Calculated properties

Co3Ag2Ru3 in P3m1
functional: PET-OMat-S (machine-learned potential)
remark: not the ground state; without LO-TO splitting
highest Γ-point phonon frequency: 268 cm⁻¹

CdBeO2 in I-42d, under 12 GPa
functional: r2SCAN
unit-cell parameter a: 4.641 Å
c-axis length: 7.137 Å
mass density: 6.630 g/cm3
mean nearest-neighbour distance: 1.762 Å

PbMn3 in Cmcm
functional: r2SCAN
remark: doubtful
volume: 18.0 Å3/atom

AgCaSrP in F-43m
functional: mTASK
harmonic mean of the directional hole effective masses: 0.129 mₑ

In2CuAgTe4 in I-42m, under biaxial strain of +2% in the (001) plane, other dimensions fixed
functional: PBEsol
remark: without LO-TO splitting
highest Γ-point phonon frequency: 163 cm⁻¹

hexagonal Pd2Ge
functional: SG4
calculated band-gap energy: 0.00 eV

SnPbSc2O6 in R3, biaxially strained by +2% in the (0001) plane
functional: HSE06
remark: without LO-TO splitting
highest Γ-point phonon frequency: 644 cm⁻¹

WNbS4 in P2/m
functional: HSE06+D3(BJ)
volume: 17.0 Å3/atom